Calculated properties

- L12 TaIr3 [Pm-3m], Rh substituting for Ir, 1 in 24: MS-PBEl (remark: doubtful: it includes the strain energy of another functional's geometry) substitution energy E_sub 0.03 eV
- Ca2 Pt9 Sr1 [R-3m], Ta substitutional on Sr, substituted fraction x = 1/4: vdW-DF2 (remark: doubtful: it includes the strain energy of another functional's geometry) substitution energy E_sub 2.42 eV